* CuWO3F2 (P21/m): DFT-r2SCAN E_above_hull 0.0 meV atom⁻¹, cohesive energy (E_coh) 5.29 eV/atom, density ρ 6.23 g/cm3, DFT+SOC formation energy -2.120 eV/atom
* AgAl4Se7 (Pmn21): r2SCAN+rVV10 E_above_hull 120 meV atom⁻¹, cohesive energy (E_coh) 3.83 eV/atom, density ρ 3.85 g/cm3
* wurtzite ZnTe (P63mc): r2SCAN+rVV10 E_above_hull 6 meV atom⁻¹, cohesive energy (E_coh) 2.62 eV/atom, density ρ 5.70 g/cm3, DFT+SOC formation energy -0.519 eV/atom [expt.: ZnTe (F-43m): cohesive energy 2.4 eV per atom, formation enthalpy -28.1 kcal/mol (298 K); ZnTe (sphalerite, F-43m): density 5645 kg/m³, or 5.645 g/cm³]
* CdIn2GeAs4 (I-42m): r2SCAN+rVV10 E_above_hull 6 meV atom⁻¹, cohesive energy (E_coh) 3.11 eV/atom, density ρ 5.59 g/cm3